## pyrochlore scandium disilicate in Fd-3m
SevenNet-0 (machine-learned potential) results
E_f: -3.1 eV per atom

## IrSiTe in P2_1/c
PBEsol results
volume: 19 Å3/atom

## potassium tetrafluoroargentate(III) (KAgF4) in I4/mcm, Au substituting for Ag, 1 out of 4
r2SCAN+D4 results
calculated energy separation between the highest filled and lowest empty states: 1.779 eV

## CoPtCu2 in I-4m2, (100) surface, 5.5 Å film
PBEsol results
vacuum work function: 5.0 eV

## Pb6Se5Te in C2/m
r²SCAN results
E_f: -0.6 eV per atom

## beta-CaB2H8 in P4_2/m
vdW-DF3-opt2 results
calculated largest spacing between adjacent energy levels near the Fermi level: 5.069 eV
calculated energy separation between the highest filled and lowest empty states: 5.069 eV

## Sr2Pt2Al3 in C2/m, (001) surface, 12.9 Å film
r²SCAN results
calculated E_gap: 0.0 eV

## La2AgSn2 in P4/mbm
PBEsol results
bulk modulus B: 63 GPa